| Formula | Space group | Theory | Result |
|---|---|---|---|
| Rb2HoBiS4 | P2/m | r2SCAN+rVV10 | enthalpy of formation -1.56 eV atom⁻¹ |
| VCoAl5 | P4/mmm | DFT (r2SCAN) | plasma energy ħω_p 3.12 eV; root-mean-square Fermi velocity 4.37 ×10⁵ m/s; ρλ 23.1 ×10⁻¹⁶ Ω m²; ħω_p,min 2.91 eV; maximum plasma frequency 3.22 eV; ρ0λ along the best axis 22.1 ×10⁻¹⁶ Ω m² |